Calculated properties

Co diffusion along the Σ13 (510)[001] symmetric tilt grain boundary in fcc Cu / r²SCAN (remark: this method missed its lab check) / relative energy of substitutional Co, referenced to the most stable Co state there 0.00 eV / E(Co_Cu + V_Cu pair) − E(most stable Co state there) 0.30 eV / ΔE of the Co interstitial or interstitialcy vs. the most stable Co configuration there 0.32 eV